formula, symmetry, system, functional, remark, prefactor A of the repulsive energy per unit length A/w² between steps a distance w apart [meV Å]
nickel disilicide (NiSi₂), -, "close-packed ledge of type A, with a fourfold microfacet, on (111)-oriented surfaces, fluorite structure, unreconstructed, single-layer step", r2SCAN+rVV10 on rescaled PBEsol geometries, not checked against measurements; not resolved from the numerical error, -798
titanium(III) nitride (TiN), Fm3̄m, "open-type step running in the [112̄] direction on the (111) facet with nitrogen termination, single-layer height, without reconstruction", LDA on rescaled PBEsol geometries, not checked against measurements; may include a rearrangement that the flat terrace's cell can't make; the unreconstructed terrace may be unstable against steps; fitted to a few narrow terraces, 3345